Calculated properties

Task: estimate the r²SCAN result for SrIrPd2Al4 (R-3m).
Answer: position of the reflectivity dip 420 nm and reflectivity at the bottom of the spectral dip 32 %

Task: estimate the r²SCAN result for rhombohedral Ga6PtRuBa2 (R-3m).
Answer: position of the reflectivity dip 570 nm and reflectivity at the bottom of the spectral dip 48 %

Q: What does r²SCAN give for tetragonal Rh5Hf4Y (P4/mmm)?
A: The position of the reflectivity dip is 460 nm and the reflectivity at the bottom of the spectral dip is 32 %.

Q: What does r2SCAN+rVV10 give for cubic Pb2Ba6NF (Fm-3m)?
A: The position of the reflectivity dip is 460 nm and the reflectivity at the bottom of the spectral dip is 37 %.

Task: estimate the r²SCAN result for Hf4C2Te (R-3m).
Answer: position of the reflectivity dip 420 nm and reflectivity at the bottom of the spectral dip 32 %

Q: What does r²SCAN give for tetragonal HfY4N5 (I4)?
A: The position of the reflectivity dip is 680 nm and the reflectivity at the bottom of the spectral dip is 2 %.

Q: What does r²SCAN give for monoclinic Mn2WV6 (C2/m)?
A: The position of the reflectivity dip is 420 nm and the reflectivity at the bottom of the spectral dip is 56 %.

Task: estimate the r²SCAN result for rhombohedral AuRhNi2Sc4 (R-3m).
Answer: position of the reflectivity dip 480 nm and reflectivity at the bottom of the spectral dip 31 %